Simulation summary

4H-SiC(0001), with one OH on each top Si atom, etch step (*C)3Si(OH) + H2O(g) + H2O(g) → (*C)2Si(OH)2 + *CH + H2O(g) (H2O breaking the Si-C back bond, with a second H2O as the proton's relay), 0.98 nm² cell | r2SCAN+rVV10 (remark: on the hexagonally stacked one of this polytype's two terraces; the saddle covers only a later part of the step; charges from the smooth valence density) | partial charge (Bader) on the reacting carbon at the transition state -2.42 e | partial charge (Bader) on the reacting silicon at the transition state 2.90 e
rutile-type TiO2 with 1 substitutional Be on the Ti sublattice and 2 interstitial H per 8-formula-unit cell, lowest arrangement found, stress-free, space group P1, the ideal rutile cell's axes a ≤ b | PBEsol on r2SCAN+rVV10 geometries (remark: this method missed its lab check; the rutile cell is partly reconstructed) | ε_∞ along a 6.14 | clamped-ion permittivity along the b axis 6.15 | high-frequency relative permittivity parallel to the c axis 6.75